Simulation summary

According to r2SCAN, Sc3CoSi2 (Pnma) has a Sc 3d projected DOS at the Fermi level (states/eV per Sc atom) of 0.53, a Co 3d projected DOS at the Fermi level (states/eV per Co atom) of 0.60 and a Si 3p projected DOS at the Fermi level (states/eV per Si atom) of 0.20.

At the r2SCAN shifted to the HSE06 gap level, YAcF6 (P42/m) shows an optical absorption edge at 1 μm⁻¹ (direct transitions only) of 9.26 eV, a theoretical absorption onset energy minus bandgap of 0.06 eV, an optical absorption edge at 10 μm⁻¹ (direct transitions only) of 10.04 eV, an α_direct at λ = 589 nm of 0.00 per μm and a photovoltaic efficiency limit of a 0.5 μm film from direct optical transitions of 0.0 %.

According to r2SCAN, BaSrGa2 (P4/mmm) has a number of electrons in occupied 5p states per Ba atom of 5.9, a Ba 5p-band center vs. EF (occupied states) of -14.07 eV, a number of electrons in occupied 4s states per Ga atom of 1.7, a Ga 4s-band center vs. EF (occupied states) of -5.62 eV, a number of electrons in occupied 4p states per Ga atom of 2.6 and a Ga 4p-band center vs. EF (occupied states) of -1.07 eV.

At the r2SCAN level, Er3Si3O10F (P21/c) shows an electron density-of-states effective mass of 0.49 m0, an effective density of states in the conduction band at room temperature of 8.5e+18 cm⁻³, a CB1–CB2 separation of 0.55 eV, a hole mass of 7.1 m0, a m*_DOS,h of 11 m0 and a VB effective density of states at room temperature of 9e+20 cm⁻³.

According to r2SCAN, DyAl3 (P6_3/mmc) has a Dy 5d projected DOS at the Fermi level (states/eV per Dy atom) of 0.32 and an Al 3p projected DOS at the Fermi level (states/eV per Al atom) of 0.15.

According to r2SCAN, Mg3Ru2PdSn3 (P-62m) has a number of electrons in occupied 4d states per Ru atom of 7.8, a Ru 4d-band center vs. EF (occupied states) of -1.89 eV, a number of electrons in occupied 4d states per Pd atom of 9.6, a Pd 4d-band center vs. EF (occupied states) of -3.61 eV, a number of electrons in occupied 5s states per Sn atom of 1.5 and a Sn 5s-band center vs. EF (occupied states) of -7.89 eV.

At the r2SCAN+rVV10 level, Eu5Bi3 (P6_3/mcm) shows a formation energy of -1.07 eV per atom.

According to r2SCAN+rVV10 shifted to the HSE06 gap, KAgPuCl6 (P-31c) has a long-wavelength index of refraction of 1.82, a clamped-ion dielectric permittivity ε(∞) of 3.30, a refractive index at a wavelength of 589 nm of 1.97, a static electronic birefringence of 0.093, a birefringence (λ = 589 nm) of 0.396 and an optical absorption edge at 1 μm⁻¹ (direct transitions only) of 1.90 eV.